Simulation summary

Task: estimate the DD-PBE0 on HSE06 geometries result for As on N's site next to Fe on Ga's site in wurtzite GaN (space group P63mc) (charge -1, spin 2, about C1 symmetry, nucleus: Ga with 4 N at 1.91 to 1.96 Å, 3.15 Å from the atom with the most spin, mean of 2 alike) (remark: the isotropic part lacks core polarization).
Answer: ⁶⁹Ga isotropic hyperfine coupling 15.1 MHz and ⁶⁹Ga anisotropic hyperfine parameter b (A∥ = a + 2b) 0.87 MHz